Simulation summary

Formula & Space group & Method & Computed band gap E_g [eV] \\
\hline
SnHgAg2S3Se & No. 7 & hybrid DFT (HSE06) & 0.00 \\